Computed values

| Compound | System | Method | Al–Ge separation averaged over 3 neighbours of the defect's aluminum atom (64-site supercell, single-k-point sampling) [angstrom] | Total magnetic moment (spin contribution) [Bohr magnetons] |
|---|---|---|---|---|
| germanium-I | Al–Bi complex (Al_{Ge}–Bi_{Ge}), C_3v configuration in the 0 charge state, lattice constants fixed at measured values | r2SCAN | 2.412 | 0 |